formula  case  method  remark  result
bare (111) face of Pt  one impact of a neutral 4 eV Xe atom, incident at 45° from the normal, on a line that passes 1.71 Å from Pt at the top and 0.47 Å from Pt at the top, slab at 0 K, depths below the host's highest atom, negative above it  r2SCAN molecular dynamics  one trajectory, not a mean  projectile KE after 142.2 fs 2.31 eV; projectile KE after 172.2 fs 2.19 eV; projectile KE after 244.2 fs 2.77 eV; projectile KE after 304.2 fs 2.81 eV; projectile KE after 364.2 fs 2.75 eV; projectile KE after 430.2 fs 2.71 eV
bare (100) face of W  one impact of a neutral 8 eV He atom, incident along the normal, on a line that passes 1.41 Å from W at the top and 1.74 Å from W at the top, slab at 0 K, depths below the host's highest atom, negative above it  r2SCAN molecular dynamics  the total energy wasn't well conserved; one trajectory, not a mean  projectile KE after 0.7 fs 7.95 eV; projectile KE after 4 fs 8.01 eV; projectile KE after 7.3 fs 7.66 eV; projectile KE after 10.8 fs 6.76 eV; projectile KE after 14.6 fs 4.37 eV; projectile KE after 19.7 fs 2.66 eV